Compound	Space group	System	Theory	Remark	Isotropic hyperfine interaction with the ²⁹Si nucleus [MHz]	Anisotropic ²⁹Si hyperfine constant b (A∥ = a + 2b) [MHz]
4H-CSi	-	Au incorporated on the Si sublattice, 4H polytype, charge 0, spin 3/2, on the hexagonal site of Si, about C3v symmetry, nucleus: Si with 4 C at 1.86 to 1.88 Å, 3.11 Å from the atom with the most spin, mean of 3 alike	DD-PBE0 on HSE06 geometries	the isotropic part lacks core polarization	2.46	-0.29
diamond cubic Si	Fd-3m	Bi–vacancy pair (E center), charge +1, spin 1, about Cs symmetry, nucleus: Si with 3 Si at 2.34 to 2.35 Å, with the most spin, mean of 2 alike	r2SCAN on HSE06 geometries	the ground state is unsure; the isotropic part lacks core polarization	-133	-23.2